First-principles data

formula  symmetry  case  functional  remark  result
AlSc  Pm-3m  Cd diffusion by exchange with a vacancy, Sc sublattice, paired with V_Sc, rich limits at the elemental references or the onset of spontaneous vacancy formation, other compounds not considered  optB86b-vdW on r2SCAN geometries  the same calculation in r2SCAN missed its lab check; the whole cell distorts, so it may depend on the cell's size; an upper bound; diffusion in real samples may be far faster  E_a for diffusion, equilibrium c_v, Sc-rich 2.51 eV; E_a for diffusion, equilibrium c_v, Al-rich 1.56 eV
W  Pm-3n  Rh diffusion by exchange with a vacancy, occupying the W lattice site, associated with a missing W atom  RPBE on r2SCAN geometries  the same calculation in r2SCAN missed its lab check on differences between solutes  activation energy of diffusion with equilibrium vacancies 6.33 eV; activation energy of diffusion at a fixed vacancy concentration 2.86 eV
TiTaN2  I41/amd  Ag migration by the vacancy mechanism, an ordered alloy, on N's site, paired with a vacancy of N  DFT (r2SCAN)  this method missed its lab check; diffusion in real samples may be far faster  diffusion activation energy at the equilibrium vacancy concentration, N2 reference 4.41 eV
NV  P-6m2  La diffusion by exchange with a vacancy, substitutional on the V site, paired with a V vacancy, chemical potentials limited by the elemental phases or spontaneous vacancy formation, competing compounds neglected  DFT (r2SCAN)  this method missed its lab check; a structure wasn't relaxed in its final electronic state; diffusion in real samples may be far faster  E_a for diffusion, equilibrium c_v, V-rich 5.72 eV; E_a for diffusion, equilibrium c_v, N-rich 3.01 eV
MoP  P-6m2  Cd migration by the vacancy mechanism, on Mo's site, paired with a vacancy of Mo, rich limits set by the pure elements or spontaneous vacancies, ignoring other compounds  RPBE on r2SCAN geometries  the same calculation in r2SCAN missed its lab check; a structure wasn't relaxed in its final electronic state; a saddle isn't fully relaxed; diffusion in real samples may be far faster  E_a for diffusion, equilibrium c_v, Mo-rich 5.51 eV; E_a for diffusion, equilibrium c_v, P-rich 4.26 eV
N3Nb4  I4/mmm  Li diffusion by exchange with a vacancy, Nb sublattice, paired with V_Nb, rich limits at the elemental references or the onset of spontaneous vacancy formation, other compounds not considered  optB86b-vdW on r2SCAN geometries  the same calculation in r2SCAN missed its lab check; diffusion in real samples may be far faster  E_a for diffusion, equilibrium c_v, Nb-rich 5.45 eV; E_a for diffusion, equilibrium c_v, N-rich 3.44 eV
HfN  Fm-3m  Cd diffusion by exchange with a vacancy, N sublattice, paired with V_N, rich limits at the elemental references or the onset of spontaneous vacancy formation, other compounds not considered  RPBE on r2SCAN geometries  the same calculation in r2SCAN missed its lab check; diffusion in real samples may be far faster  E_a for diffusion, equilibrium c_v, Hf-rich 2.65 eV; E_a for diffusion, equilibrium c_v, N-rich 3.42 eV
Os  P63/mmc  Ga diffusion by exchange with a vacancy, occupying the Os lattice site, associated with a missing Os atom  PBEsol on r2SCAN geometries  the same calculation in r2SCAN missed its lab check on differences between solutes  activation energy of diffusion with equilibrium vacancies 6.03 eV; activation energy of diffusion at a fixed vacancy concentration 2.55 eV
AlNTi2  P63/mmc  Os diffusion by exchange with a vacancy, occupying the Al lattice site, associated with a missing Al atom  optB86b-vdW on r2SCAN geometries  the same calculation in r2SCAN missed its lab check; diffusion in real samples may be far faster  activation energy of diffusion with equilibrium vacancies, referenced to bulk Al 4.06 eV
Zr  P63/mmc  vanadium diffusion by exchange with a vacancy, occupying the Zr lattice site, associated with a missing Zr atom  RPBE on r2SCAN geometries  the same calculation in r2SCAN missed its lab check on differences between solutes  activation energy of diffusion with equilibrium vacancies 2.66 eV; activation energy of diffusion at a fixed vacancy concentration 0.61 eV
CHf  Fm-3m  Al diffusion by exchange with a vacancy, C sublattice, paired with V_C, rich limits at the elemental references or the onset of spontaneous vacancy formation, other compounds not considered  optB86b-vdW on r2SCAN geometries  the same calculation in r2SCAN missed its lab check; diffusion in real samples may be far faster  E_a for diffusion, equilibrium c_v, Hf-rich 2.87 eV; E_a for diffusion, equilibrium c_v, C-rich 4.28 eV
CMo2  Pbcn  Ir diffusion by exchange with a vacancy, on the Mo site, paired with a V_Mo, axes a < c < b, rich limits from the pure elements or spontaneous vacancy formation, competing phases ignored  RPBE on r2SCAN geometries  the same calculation in r2SCAN missed its lab check; diffusion in real samples may be far faster  E_a for diffusion, equilibrium c_v, Mo-rich 4.66 eV; E_a for diffusion, equilibrium c_v, C-rich 4.39 eV
CMo  P-6m2  Ta diffusion by exchange with a vacancy, Mo sublattice, paired with V_Mo, rich limits at the elemental references or the onset of spontaneous vacancy formation, other compounds not considered  RPBE on r2SCAN geometries  the same calculation in r2SCAN missed its lab check; diffusion in real samples may be far faster  E_a for diffusion, equilibrium c_v, Mo-rich 8.34 eV; E_a for diffusion, equilibrium c_v, C-rich 7.98 eV
RuSi  Pm-3m  Cd migration by the vacancy mechanism, on Ru's site, paired with a vacancy of Ru, rich limits set by the pure elements or spontaneous vacancies, ignoring other compounds  RPBE on r2SCAN geometries  the same calculation in r2SCAN missed its lab check; may not be converged with the cell's size; diffusion in real samples may be far faster  E_a for diffusion, equilibrium c_v, Ru-rich 4.12 eV; E_a for diffusion, equilibrium c_v, Si-rich 3.65 eV
B2Hf  P6/mmm  Mg diffusion by exchange with a vacancy, Hf sublattice, paired with V_Hf, rich limits at the elemental references or the onset of spontaneous vacancy formation, other compounds not considered  PBEsol on r2SCAN geometries  the same calculation in r2SCAN missed its lab check; may not be converged with the cell's size; diffusion in real samples may be far faster  E_a for diffusion, equilibrium c_v, Hf-rich 11.34 eV; E_a for diffusion, equilibrium c_v, B-rich 8.11 eV
TiSi  Pnma  Cu migration by the vacancy mechanism, on Ti's site, paired with a vacancy of Ti, axes b < c < a, rich limits set by the pure elements or spontaneous vacancies, ignoring other compounds  PBEsol on r2SCAN geometries  the same calculation in r2SCAN missed its lab check; diffusion in real samples may be far faster  E_a for diffusion, equilibrium c_v, Ti-rich 6.35 eV; E_a for diffusion, equilibrium c_v, Si-rich 4.64 eV
Al3Ru2  I4/mmm  Nb diffusion by exchange with a vacancy, Al sublattice, paired with V_Al, rich limits at the elemental references or the onset of spontaneous vacancy formation, other compounds not considered  PBEsol on r2SCAN geometries  the same calculation in r2SCAN missed its lab check; a lower, disordered structure isn't counted; an upper bound; diffusion in real samples may be far faster  E_a for diffusion, equilibrium c_v, Ru-rich 3.14 eV; E_a for diffusion, equilibrium c_v, Al-rich 4.26 eV
Al3Ni2  P-3m1  Na diffusion by exchange with a vacancy, Ni sublattice, paired with V_Ni, rich limits at the elemental references or the onset of spontaneous vacancy formation, other compounds not considered  PBEsol on r2SCAN geometries  the same calculation in r2SCAN missed its lab check; an upper bound; diffusion in real samples may be far faster  E_a for diffusion, equilibrium c_v, Ni-rich 3.41 eV; E_a for diffusion, equilibrium c_v, Al-rich 1.86 eV
Mo3Si  Pm-3n  Li diffusion by exchange with a vacancy, Mo sublattice, paired with V_Mo, rich limits at the elemental references or the onset of spontaneous vacancy formation, other compounds not considered  DFT (r2SCAN)  this method missed its lab check; diffusion in real samples may be far faster  E_a for diffusion, equilibrium c_v, Mo-rich 4.50 eV; E_a for diffusion, equilibrium c_v, Si-rich 4.06 eV
IrSi  Pnma  Rh migration by the vacancy mechanism, starting from Rh on Si's site and a vacancy of Si, whose lowest pair has Rh moved to Ir's site, axes b < a < c, rich limits set by the pure elements or spontaneous vacancies, ignoring other compounds  PBEsol on r2SCAN geometries  the same calculation in r2SCAN missed its lab check; an upper bound; diffusion in real samples may be far faster  E_a for diffusion, equilibrium c_v, Ir-rich 2.51 eV; E_a for diffusion, equilibrium c_v, Si-rich 3.97 eV
CW  P-6m2  Fe diffusion by exchange with a vacancy, C sublattice, paired with V_C, rich limits at the elemental references or the onset of spontaneous vacancy formation, other compounds not considered  DFT (r2SCAN)  this method missed its lab check; an upper bound; a lower path may be missing; diffusion in real samples may be far faster  E_a for diffusion, equilibrium c_v, W-rich 4.30 eV; E_a for diffusion, equilibrium c_v, C-rich 4.76 eV
RhSi  Pnma  Y migration by the vacancy mechanism, on Rh's site, paired with a vacancy of Rh, axes b < a < c, rich limits set by the pure elements or spontaneous vacancies, ignoring other compounds  DFT (r2SCAN)  this method missed its lab check; may not be converged with the cell's size; an upper bound; diffusion in real samples may be far faster  E_a for diffusion, equilibrium c_v, Rh-rich 3.73 eV; E_a for diffusion, equilibrium c_v, Si-rich 2.04 eV
NZr  Fm-3m  Fe diffusion by exchange with a vacancy, Zr sublattice, paired with V_Zr, rich limits at the elemental references or the onset of spontaneous vacancy formation, other compounds not considered  DFT (r2SCAN)  this method missed its lab check; diffusion in real samples may be far faster  E_a for diffusion, equilibrium c_v, Zr-rich 5.20 eV; E_a for diffusion, equilibrium c_v, N-rich 2.98 eV
NiSi2  Fm-3m  Au diffusion by exchange with a vacancy, Si sublattice, paired with V_Si, rich limits at the elemental references or the onset of spontaneous vacancy formation, other compounds not considered  DFT (r2SCAN)  this method missed its lab check; diffusion in real samples may be far faster  E_a for diffusion, equilibrium c_v, Ni-rich 1.61 eV; E_a for diffusion, equilibrium c_v, Si-rich 1.78 eV